First-principles data

triclinic seleninyl difluoride (SeOF2) (space group #1) | optPBE-vdW (remark: without LO-TO splitting) | top zone-centre optical mode 942 cm-1
tetragonal Sc2GaAlN4 (space group #99) | HISS | volume 10.1 Å3/atom
rhombohedral BeCd2ZnTe4 (space group #160) | r2SCAN meta-GGA | average electron effective mass 0.13 m0
rhombohedral KBa2TlI6 (space group #146) | r2SCAN+D4 | ΔE_f -1.90 eV per atom
tetragonal MgZnTe2 (space group #122), -1% biaxial strain in the (110) plane | r2SCAN meta-GGA | volume 30.8 Å3/atom
In2Ga2AsBi3 (space group Pmm2) | r2SCAN meta-GGA (remark: without LO-TO splitting) | top zone-centre optical mode 207 cm-1
rhombohedral La4Zr (space group #166), at 2 GPa | r2SCAN meta-GGA | volume 31.0 Å3/atom
NaCdBi (space group F-43m) | PET-MAD-S 1.6 (machine-learned potential) | Hill shear modulus 16.97 GPa | E_VRH 43.45 GPa | single-crystal elastic constant C11 52.11 GPa | single-crystal elastic constant C12 23.40 GPa | single-crystal elastic constant C44 18.98 GPa | Hill-averaged Poisson ratio 0.280
monoclinic Cd2MgSTe2 (space group #8) | r2SCAN meta-GGA | ΔE_f -0.83 eV per atom
rhombohedral InGa4Sb5 (space group #160), +2.4% biaxial strain in the (0001) plane, other dimensions held | HSE06 hybrid DFT | computed bandgap 0.16 eV
tetragonal MgSn8 (space group #139) | HSE12s | electronic density of states near the Fermi level (within about 0.2 eV) 0.465 states/eV per atom
CoPtNi (space group Imm2) | r2SCAN meta-GGA | Hill-averaged Poisson ratio 0.313 | polycrystalline longitudinal sound velocity 5.069 km/s | transverse acoustic velocity v_T in polycrystalline form 2.646 km/s | θ_D from the mean sound velocity 380.8 K
monoclinic Cs2KInI4 (space group #10) | r2SCAN+rVV10 | average electron effective mass 0.54 m0
tetragonal Sr2CdO3 (space group #139) | DFT (PBEsol) (remark: doubtful) | harmonic mean of the directional hole effective masses 1.231 m0
orthorhombic Rb2PdCl3Br (space group #38) | PET-MAD-S 1.6+D3(BJ) (machine-learned potential) | Hill shear modulus 9.33 GPa | E_VRH 22.93 GPa | frequency of the highest optical mode at Γ in the computed cell 312.9 cm-1 | Hill-averaged Poisson ratio 0.229 | polycrystalline longitudinal sound velocity 2.791 km/s | transverse acoustic velocity v_T in polycrystalline form 1.654 km/s
W2PbP (space group Cmm2) | DFT (PBEsol) | volume 17.2 Å3/atom